O migration (outward) at CoSi₂(111) (Si termination), absorbed O (up to 2.58 Å deep) to adsorbed, each in its lowest-energy site, 2.0 atoms/nm² by r2SCAN+rVV10 + harmonic transition-state theory on rescaled rev-vdW-DF2 geometries and vibrations (remark: not checked against measurements; the thin clean slab is slightly more stable with its upper planes slid) -> log₁₀ rate constant (s⁻¹) at 200 °C 6.0, log₁₀ rate constant (s⁻¹) at 300 °C 7.2, log₁₀ rate constant (s⁻¹) at 400 °C 8.1
hydrogen outdiffusion at the platinum (111) surface, the most weakly bound atom of an adsorbed layer of 14.8 H atoms/nm² (7 per cell), with the others left on the surface, from its most stable site up to 2.15 Å deep to that on the surface, no tunneling by RPBE + harmonic transition-state theory on rescaled rev-vdW-DF2 geometries and vibrations (remark: not checked against measurements) -> log₁₀ rate constant (s⁻¹) at 200 °C 10.0, log₁₀ rate constant (s⁻¹) at 300 °C 10.5, log₁₀ rate constant (s⁻¹) at 400 °C 10.9